DFT results

Within LDA, In4ISe2S (Cm) (under an applied pressure of 4 GPa) is found to have a cell volume per atom of 24.3 Å3/atom. Within rSCAN, Li2PdP2O7 (Imma) is found to have a theoretical minimum vertical band gap of 1.194 eV.